DFT results

splitting of chemisorbed SiIN(CH₃)₂ into adsorbed SiN(CH₃)₂ and an iodine adatom on Si-terminated MoSi₂(112) with the tetragonal structure | harmonic transition-state theory on r²SCAN+rVV10//rev-vdW-DF2 (remark: the same calculation in rev-vdW-DF2 missed its lab check on barriers) | log10 of the forward rate constant in s⁻¹ (200 °C) 10.3 | log10 of the forward rate constant in s⁻¹ (300 °C) 10.6 | log10 of the forward rate constant in s⁻¹ (400 °C) 10.9 | log10 of the backward rate constant in s⁻¹ (300 °C, per site at unit coverages) 10.1
low quartz (SiO₂), Ge-on-Si substitution adjacent to a N-on-O substitution, charge 0, spin 1/2, about C1 symmetry, nucleus: Si with 3 O at 1.60 to 1.61 Å and 1 N at 1.71 Å, 1.71 Å from the atom with the most spin | DD-PBE0 on HSE06 geometries (remark: the isotropic part lacks core polarization) | isotropic ²⁹Si hyperfine coupling a 41.4 MHz | axial ²⁹Si hyperfine coupling b (A∥ = a + 2b) 0.62 MHz
H2 adsorbed on Ru(0001) | rev-vdW-DF2 | shortest bond from adsorbate H to surface Ru 1.74 Å | H-H bond length within the adsorbate 0.92 Å
the gas-phase dissociation ZnClBr → ZnCl + Br | PBE0-D3(BJ)//ωB97X-D3(BJ) (remark: not checked against measurements) | bond dissociation energy at 0 K 3.82 eV